DFT results

## CaCu4Ga (space group Cmmm)
r²SCAN results
bandwidth of hyperbolic dispersion: 0.00 eV
⟨ε_2^inter⟩ (800–2500 nm): 25

## Ga4Mg5 (space group No. 12)
r²SCAN results
bandwidth of hyperbolic dispersion: 0.00 eV
⟨ε_2^inter⟩ (800–2500 nm): 41